[LDA] Ba2Au2SnAs (space group P-6m2): calculated band gap = 0.00 eV
[HSE06] Hf6Mo3TlIn2 (space group Cmmm): calculated band gap = 0.00 eV
[HSE06] WMo2Re (space group P4/mmm): calculated band gap = 0.00 eV
[HSE06] Ca2MgSbAs (space group Cmc21): calculated band gap = 1.19 eV
[GLLB-SC] palmierite-type Ba3P2O8, shear strain of +4.5% between the [1-100] and [11-20] directions: calculated band gap = 9.36 eV
[HSE06] Au5Sn (space group R32), at 10 GPa: calculated band gap = 0.00 eV [experiment: Au5Sn (R32) at ambient pressure: band gap = 0 eV (a metal, no gap)]
[HISS+SOC] Mg4RhAg (space group P4/mmm), at 1.5 GPa: calculated band gap = 0.00 eV
[HSE03] Hf2SnGeO8 (space group Cmm2): calculated band gap = 4.05 eV